{"formula": "slab model of the tetragonal HfO2 (101) surface (P42/nmc, free-standing, 3 cation layers)", "case": "3.6 x 3.6 x 5.2 Å reference cell for hkl, uncovered surfaces", "xc": "one-shot HSE06 on r2SCAN+rVV10 orbitals and geometries", "remark": "not checked against measurements; the k-mesh can miss a band edge", "ionization energy averaged over both surfaces [eV]": 7.92, "Eea averaged over the two sides [eV]": 1.81, "computed Eg (counting any surface states) [eV]": 6.10}
{"formula": "a free-standing (011) film of 10 cation layers cut from monoclinic (P21/c) ZrO2", "case": "bare", "xc": "one-shot HSE06 on r2SCAN+rVV10 orbitals and geometries", "remark": "this method missed its lab check; the k-mesh can miss a band edge", "mean bulk-based ionization potential (IP) of the top and bottom surfaces [eV]": 7.01}
{"formula": "vacuum-separated Hf0.5Zr0.5O2 (001) slab containing 4 cation layers and constructed from the monoclinic structure (space group P21/c)", "case": "plane-by-plane Hf/Zr ordering, uncovered surfaces", "xc": "HSE06 on r2SCAN+rVV10 geometries", "remark": "this method missed its lab check; the k-mesh can miss a band edge", "bulk-based ionization potential (IP) of the surface with higher E_vac [eV]": 8.46, "bulk-based ionization potential (IP) of the surface with lower E_vac [eV]": 8.41}